Computed values

[r²SCAN] PdNi2Sn (space group P4/mmm), Cd substituting for Pd, 1 in 8: a = 3.890 Å, cell parameter along the c axis = 3.675 Å, average distance from the impurity site to the 12 nearest atoms = 2.730 Å, volumetric strain based on volume per atom = 1.084 %
[r²SCAN] InCuLa (space group P31m, trigonal), point defect Ga(In), substituted fraction x = 1/9: a = 7.538 Å, cell parameter along the c axis = 4.241 Å, average distance from the impurity site to the 12 nearest atoms = 3.145 Å, volumetric strain based on volume per atom = -1.220 %
[PBEsol] Pt7Cu (space group Fm-3m), Ir substituting for Pt (next to 12 Pt), 1 in 28: a = 7.756 Å, average distance from the impurity site to the 12 nearest atoms = 2.724 Å, volumetric strain based on volume per atom = -0.246 %
[r²SCAN] AlZn3Mg2 (space group R-3m, rhombohedral), point defect Hg(Zn), substituted fraction x = 1/12: a = 5.250 Å, cell parameter along the c axis = 12.74 Å, average distance from the impurity site to the 6 nearest atoms = 2.745 Å, volumetric strain based on volume per atom = 2.359 %
[rev-vdW-DF2] AlYI (space group C2/m, monoclinic): a = 7.369 Å, lattice constant b = 4.256 Å, cell parameter along the c axis = 11.32 Å, ρ = 4.542 g/cm3, average distance from each atom to its closest neighbor = 2.896 Å, average distance between Al and its 3 nearest neighbours = 2.493 Å
[r²SCAN] VNb2HfC4 (space group I4/mmm, tetragonal): a = 4.465 Å, cell parameter along the c axis = 8.855 Å, ρ = 8.715 g/cm3, average distance from each atom to its closest neighbor = 2.202 Å, shortest interatomic distance = 2.175 Å
[r2SCAN+D3(BJ)] MoW3S2Se4Te2 (space group P3m1, trigonal), point defect Br(Se) (site 3 of 4), substituted fraction x = 1/12: a = 3.325 Å, cell parameter along the c axis = 26.31 Å, average distance from the impurity site to the 3 nearest atoms = 2.647 Å, volumetric strain based on volume per atom = 0.269 %
[r2SCAN+rVV10] Ge2As2Te5 (space group P-3m1, trigonal), point defect Sb(Ge), substituted fraction x = 1/8: a = 4.122 Å, cell parameter along the c axis = 16.93 Å, average distance from the impurity site to the 6 nearest atoms = 3.025 Å, volumetric strain based on volume per atom = 0.710 %
[r²SCAN] zircon-type VYO4, point defect Ga(V), substituted fraction x = 1/8: a = 7.137 Å, cell parameter along the c axis = 6.323 Å, average distance from the impurity site to the 4 nearest atoms = 1.826 Å, volumetric strain based on volume per atom = 0.841 %
[PBEsol] In8Sr (space group I4/mmm, tetragonal): a = 9.800 Å, cell parameter along the c axis = 4.981 Å
[r²SCAN] Mg3Zn3Se4Te2 (space group P3m1), As substituting for Te (site 1 of 2), 1 in 6: a = 4.181 Å, cell parameter along the c axis = 20.73 Å, average distance from the impurity site to the 4 nearest atoms = 2.458 Å, volumetric strain based on volume per atom = -1.522 %
[r²SCAN] InCu2Ni (space group P4/mmm, tetragonal): a = 3.703 Å, cell parameter along the c axis = 3.894 Å